Calculated properties

r²SCAN-D4//ωB97X-D3(BJ) predicts that the reaction RhOCl2(g) + e⁻ → RhCl2(g) + O⁻(g) (remark: not checked against measurements) has a thermochemical threshold energy at 0 K of 2.56 eV.
B2GP-PLYP-D3(BJ)//ωB97X-D3(BJ) gives the gas-phase ion-pair formation e⁻ + Rh(C2H4)(CO) → Rh(C2H4)⁻ + CO⁺ + e⁻ (remark: not checked against measurements) a thermochemical threshold energy at 0 K of 15.60 eV.
PBE0-D3(BJ)//ωB97X-D3(BJ) predicts that the gas-phase ion-pair formation e⁻ + SnCl4(NHMe2) → SnCl4⁻ + HNMe2⁺ + e⁻ (remark: not checked against measurements) has a thermochemical threshold energy at 0 K of 6.38 eV.
r²SCAN-D4//ωB97X-D3(BJ) predicts that the gas-phase ion-pair formation e⁻ + CHF2Cl → CHFCl⁺ + F⁻ + e⁻ (remark: not checked against measurements) has a thermochemical threshold energy at 0 K of 10.14 eV.
PBE0-D3(BJ)//ωB97X-D3(BJ) gives the gas-phase dissociative electron attachment e⁻ + SiCl2(OEt) → SiCl(OEt) + Cl⁻ (remark: not checked against measurements) a thermochemical threshold energy at 0 K of -0.67 eV.
CCSD(T)//ωB97X-D3(BJ) gives the gas-phase dissociative ionization e⁻ + AlH(OMe)2 → Al(OMe)2 + H⁺ + 2 e⁻ (remark: not checked against measurements) a thermochemical threshold energy at 0 K of 17.28 eV.
r²SCAN-D4//ωB97X-D3(BJ) predicts that the gas-phase dissociative electron attachment e⁻ + GeMe3(O2CH) → GeMe3⁻ + O2CH (remark: not checked against measurements) has a thermochemical threshold energy at 0 K of 3.08 eV.
CCSD(T)//ωB97X-D3(BJ) predicts that the gas-phase dissociative electron attachment e⁻ + SnEtCl2 → SnEtCl + Cl⁻ (remark: not checked against measurements) has a thermochemical threshold energy at 0 K of -0.97 eV.
B2GP-PLYP-D3(BJ)//ωB97X-D3(BJ) predicts that the EI fragmentation pathway BiF + e⁻ → Bi⁺ + F + 2e⁻ (gas phase) (remark: not checked against measurements; an atom's spin-orbit lowering may be too small) has a thermochemical threshold energy at 0 K of 11.15 eV.
ωB97M-V//ωB97X-D3(BJ) predicts that the gas-phase dissociative electron attachment e⁻ + In(NHMe) → In + NHMe⁻ (remark: not checked against measurements) has a thermochemical threshold energy at 0 K of 2.28 eV.
B2GP-PLYP-D3(BJ)//ωB97X-D3(BJ) predicts that the gas-phase dissociative electron attachment e⁻ + GaH2(NEt2) → GaH2 + NEt2⁻ (remark: not checked against measurements) has a thermochemical threshold energy at 0 K of 2.82 eV.
PBE0-D3(BJ)//ωB97X-D3(BJ) predicts that the gas-phase dissociative ionization e⁻ + Ti(NH2)2(NMe2)2 → Ti(NH2)2(NMe2) + NMe2⁺ + 2 e⁻ (remark: not checked against measurements; a ground state's spin is unsure; the ion is taken intact, though it has a lower isomer) has a thermochemical threshold energy at 0 K of 11.79 eV.
B2GP-PLYP-D3(BJ)//ωB97X-D3(BJ) gives the gas-phase dissociative ionization e⁻ + Te(vinyl)Cl → Te(vinyl) + Cl⁺ + 2 e⁻ (remark: not checked against measurements) a thermochemical threshold energy at 0 K of 15.43 eV.
PBE0-D3(BJ)//ωB97X-D3(BJ) predicts that the gas-phase dissociative electron attachment e⁻ + W(NtBu)2(NMe2) → W(NtBu)2 + NMe2⁻ (remark: not checked against measurements) has a thermochemical threshold energy at 0 K of 3.50 eV.
B2GP-PLYP-D3(BJ)//ωB97X-D3(BJ) gives the gas-phase dissociative ionization e⁻ + iPr → CH3CH + CH3⁺ + 2 e⁻ (parent molecule: isopropyl radical) (remark: not checked against measurements; a ground state's spin is unsure) a thermochemical threshold energy at 0 K of 13.90 eV.
ωB97M-V//ωB97X-D3(BJ) gives ion-pair production in the gas phase (e + IrBr2 → IrBr⁺ + Br⁻ + e) (remark: not checked against measurements) a thermochemical threshold energy at 0 K of 8.94 eV.